DFT results

Compound & Space group & Functional & Result & expt. \\
\hline
As$_{9}$Cl$_{26}$Sb & P1 & rev-vdW-DF2 & density 2.80 g/cm³; energy above competing phases 31 meV/atom & - \\
IrPdIn2 & P4/mmm & r²SCAN+rVV10 & density 13.00 g/cm³; cohesive energy 4.71 eV/atom; states at Fermi level 0.212 per eV per atom & - \\
orthorhombic BCr & - & r2SCAN meta-GGA & density 6.31 g/cm³; cohesive energy 5.26 eV/atom; states at Fermi level 0.53 per eV per atom & density = 6.1 g/cm³ (288 K) \\
As$_{2}$S$_{3}$ & C2/c & r²SCAN+rVV10 & density 3.29 g/cm³; energy above competing phases 13 meV/atom; cohesive energy 3.23 eV/atom & As2S3 (orpiment, P21/c): density = 3.48 g/cm³ (specific gravity); As2S3 (phase not stated): cohesive energy = 3.32 eV per atom (heats of formation) \\
Al$_{4}$O$_{12}$Si$_{3}$ & I$\bar{4}$2d & r2SCAN meta-GGA & density 3.59 g/cm³; energy above competing phases 20 meV/atom; cohesive energy 6.45 eV/atom & - \\
ISe$_{4}$SnTl$_{3}$Zr & P2$_{1}$ & r²SCAN+rVV10 & density 6.89 g/cm³; energy above competing phases 34 meV/atom; cohesive energy 3.71 eV/atom & - \\
BaGeKNbO$_{6}$ & F$\bar{4}$3m & r2SCAN meta-GGA & density 5.95 g/cm³; energy above competing phases 71 meV/atom; cohesive energy 5.59 eV/atom & - \\
Ag$_{7}$Cd$_{3}$Ga$_{9}$Te$_{20}$ & R3 & r²SCAN+rVV10 & density 6.09 g/cm³; energy above competing phases 42 meV/atom; cohesive energy 2.96 eV/atom & - \\
Mg2BiN & P63/mmc & r2SCAN meta-GGA & density 6.42 g/cm³; energy above competing phases 26 meV/atom; cohesive energy 3.25 eV/atom; states at Fermi level 0.09 per eV per atom & - \\
LiC6 & P-6m2 & r2SCAN meta-GGA & density 2.33 g/cm³; energy above competing phases 101 meV/atom; cohesive energy 6.68 eV/atom; states at Fermi level 0.14 per eV per atom & - \\
MgO$_{4}$W & C2/m & r2SCAN meta-GGA & density 5.60 g/cm³; energy above competing phases 45 meV/atom; cohesive energy 6.12 eV/atom & MgO4W (P2/c): density = 6.89 g/cm³ \\
BiIn$_{2}$Te & P4/mmm & GGA-PBEsol & density 7.98 g/cm³; energy above competing phases 24 meV/atom; states at Fermi level 0.39 per eV per atom & - \\
AlO$_{3}$Sr & Pm$\bar{3}$m & r2SCAN meta-GGA & density 4.93 g/cm³; energy above competing phases 93 meV/atom; cohesive energy 5.64 eV/atom; states at Fermi level 0.50 per eV per atom & - \\
ordered Cs$_{0.5}$Rb$_{1.5}$Ba$_{2}$FeNb$_{3}$O$_{12}$ & R3m & r²SCAN+U & density 6.07 g/cm³; energy above competing phases 59 meV/atom & - \\
Pd$_{3}$Se$_{4}$U & Pm$\bar{3}$n & r2SCAN meta-GGA & density 8.42 g/cm³; energy above competing phases -24 meV/atom; cohesive energy 4.31 eV/atom; states at Fermi level 0.29 per eV per atom & - \\
Hg2In4O2SeS4Cl2 & Pm & r²SCAN+rVV10 & density 5.51 g/cm³; energy above competing phases 49 meV/atom; cohesive energy 3.34 eV/atom & - \\
Ga$_{2}$IrZn & P4$_{2}$/mnm & r2SCAN meta-GGA & density 9.40 g/cm³; energy above competing phases -40 meV/atom; cohesive energy 3.99 eV/atom; states at Fermi level 0.06 per eV per atom & - \\
As$_{2}$MgSi & P$\bar{4}$m2 & r2SCAN meta-GGA & density 3.60 g/cm³; cohesive energy 3.36 eV/atom & - \\
In$_{6}$Te$_{5}$ & R$\bar{3}$m & r²SCAN+rVV10 & density 6.30 g/cm³; energy above competing phases 67 meV/atom; cohesive energy 2.91 eV/atom; states at Fermi level 0.36 per eV per atom & - \\
O$_{12}$PbW$_{4}$ & Im$\bar{3}$m & r2SCAN meta-GGA & density 8.26 g/cm³; energy above competing phases 22 meV/atom; cohesive energy 6.24 eV/atom; states at Fermi level 0.16 per eV per atom & - \\
Nb3CN & Fddd & r2SCAN meta-GGA & density 7.92 g/cm³; energy above competing phases 69 meV/atom; cohesive energy 7.18 eV/atom; states at Fermi level 0.44 per eV per atom & - \\
BiHf$_{2}$ & I4/mmm & r²SCAN+rVV10 & density 13.63 g/cm³; energy above competing phases 76 meV/atom; cohesive energy 5.50 eV/atom; states at Fermi level 0.80 per eV per atom & - \\
CdIn$_{8}$Mn$_{3}$O$_{16}$ & P$\bar{4}$m2 & r²SCAN+U & density 6.42 g/cm³; energy above competing phases 1 meV/atom & - \\
Ca$_{2}$In$_{2}$N & R$\bar{3}$m & r²SCAN+rVV10 & density 4.70 g/cm³; energy above competing phases 67 meV/atom; cohesive energy 3.60 eV/atom; states at Fermi level 0.34 per eV per atom & - \\